Computed values

[r2SCAN] pyrochlore Hf₂Er₂O₇: modulus of rigidity (G) = 106 GPa, tensile modulus = 267 GPa
[r2SCAN] Pd₄Th (space group No. 74): modulus of rigidity (G) = 37 GPa, tensile modulus = 104 GPa
[r2SCAN+rVV10] ZnCd₂Te₃ (space group No. 9): modulus of rigidity (G) = 17 GPa, tensile modulus = 45 GPa
[r2SCAN] Mg₂Ba (space group No. 194): modulus of rigidity (G) = 14 GPa, tensile modulus = 36 GPa
[r2SCAN] GaFe₁₀B₃ (space group No. 225): modulus of rigidity (G) = 74 GPa, tensile modulus = 196 GPa
[r2SCAN] ReSc₂Si₂ (space group No. 12): modulus of rigidity (G) = 71 GPa, tensile modulus = 180 GPa
[r2SCAN] CdAu₅Ca (space group No. 119): modulus of rigidity (G) = 22.6 GPa, tensile modulus = 63.2 GPa
[r2SCAN+U] Mo₂CaO₄ (space group No. 227): modulus of rigidity (G) = 25 GPa, tensile modulus = 72 GPa
[r2SCAN+rVV10] Sc5SbTe4 (space group I4/m): modulus of rigidity (G) = 35 GPa, tensile modulus = 90 GPa
[r2SCAN] FeSi-type ReSi: modulus of rigidity (G) = 99 GPa, tensile modulus = 265 GPa
[r2SCAN] Nb₄O₅ (space group No. 137): modulus of rigidity (G) = 127 GPa, tensile modulus = 325 GPa
[r2SCAN+rVV10] Mn₅C₂ (space group No. 15): modulus of rigidity (G) = 83 GPa, tensile modulus = 210 GPa
[r2SCAN] Sn₂Te₃ (space group No. 166): modulus of rigidity (G) = 7 GPa, tensile modulus = 18 GPa
[PBEsol] Al₂InN₃ (space group No. 36): modulus of rigidity (G) = 95 GPa, tensile modulus = 242 GPa
[r2SCAN+rVV10] Li2SnS3 (space group Cc): modulus of rigidity (G) = 15 GPa, tensile modulus = 41 GPa
[r2SCAN] IrCoCa₂O₆ (space group No. 14): modulus of rigidity (G) = 70 GPa, tensile modulus = 183 GPa
[r2SCAN] famatinite-type Ga₃InP₄: modulus of rigidity (G) = 50 GPa, tensile modulus = 125 GPa
[r2SCAN+rVV10] B3 MgTe: modulus of rigidity (G) = 13 GPa, tensile modulus = 36 GPa
[r2SCAN] CuRhV₆ (space group No. 200): modulus of rigidity (G) = 97 GPa, tensile modulus = 254 GPa
[r2SCAN] HfMnSr₂O₆ (space group No. 87): modulus of rigidity (G) = 96 GPa, tensile modulus = 246 GPa
[r2SCAN+rVV10] Hf₂SiSe₂ (space group No. 166): modulus of rigidity (G) = 29 GPa, tensile modulus = 72 GPa
[r2SCAN+rVV10] Ge₂Se₃ (space group No. 62): modulus of rigidity (G) = 14 GPa, tensile modulus = 37 GPa; vs experiment: Ge2Se3 (amorphous): shear modulus 8.86 GPa (glass, listed for glass transition range)
[r2SCAN] α-ZnCl₂: modulus of rigidity (G) = 7 GPa, tensile modulus = 17 GPa
[r2SCAN+U] In₂CaO₄ (space group No. 227): modulus of rigidity (G) = 41 GPa, tensile modulus = 112 GPa